We ran DFT (PBEsol) on a neutral Th-on-In antisite in Th2Pd2In (P4/mbm) (30-atom cell, from the pure elements) and found that its ΔE$_f$ is 1.66 eV.